{"compound": "BaPbBr", "space_group": "R-3m, #166", "system": "in the unit cell of BaPbI", "method": "r²SCAN+D3(BJ)", "C11 [GPa]": 31.98, "C12 [GPa]": 12.06, "C13 [GPa]": -1.50, "C33 [GPa]": -6.38, "C44 [GPa]": 2.35}
{"compound": "AuBF5", "space_group": "P4/n, #85", "method": "rVV10", "remark": "doubtful: the cell is unstable against strain in DFT", "C11 [GPa]": 24.17, "C12 [GPa]": 52.37, "C13 [GPa]": 5.93, "C33 [GPa]": 175.7, "C44 [GPa]": 3.28}
{"compound": "Mg4Pt2PdAu", "space_group": "R-3m, #166", "method": "EAM (force field)", "C11 [GPa]": 204.0, "C12 [GPa]": 97.08, "C13 [GPa]": 66.38, "C33 [GPa]": 235.7, "C44 [GPa]": 23.99}
{"compound": "Rh2CuAl4", "space_group": "I4/mmm, #139", "method": "r²SCAN", "remark": "doubtful: the cell is unstable against strain in DFT", "C11 [GPa]": 134.6, "C12 [GPa]": 183.4, "C13 [GPa]": 88.68, "C33 [GPa]": 252.4, "C44 [GPa]": 88.65}
{"compound": "Rb3TaTe4", "space_group": "I-43m", "method": "BEEF-vdW", "C11 [GPa]": 22.38, "C12 [GPa]": 3.74, "C44 [GPa]": -2.57}
{"compound": "NaUSe4", "space_group": "R-3m, #166", "method": "SevenNet-l3i5 (machine-learned potential)", "remark": "doubtful: it relaxed to a cell whose proportions differ from the given one's by over 8%", "C11 [GPa]": 59.70, "C12 [GPa]": 53.19, "C13 [GPa]": 19.93, "C33 [GPa]": 30.02, "C44 [GPa]": 5.17}
{"compound": "FeCoZn", "space_group": "P3m1", "method": "PET-OMat-S (machine-learned potential)", "C11 [GPa]": 248.0, "C12 [GPa]": 103.0, "C13 [GPa]": 61.68, "C33 [GPa]": 282.8, "C44 [GPa]": 37.46}
{"compound": "Pd3Sn", "space_group": "Fm-3m, #225", "method": "LDA", "remark": "doubtful: the cell is unstable against strain in DFT", "C11 [GPa]": 181.3, "C12 [GPa]": 200.1, "C44 [GPa]": 97.70}